crystal & symmetry & system & theory & magnetic moment [Bohr magnetons per atom] \\
\hline
PdCoPt3Ni3 & Pmm2, orthorhombic & - & DFT (PBE) & 0.70 \\
Co5Pd & R32, rhombohedral & ε_[1-100] = -2%, uniaxial & DFT (PBEsol) & 1.44 \\
LaCeLi2Sn2 & P-6m2, hexagonal & constrained to the LaCeCu2Sn2 lattice & DFT (PBEsol) & 0.12 \\
L12 Fe3Ga & Pm-3m & - & WC & 1.70 \\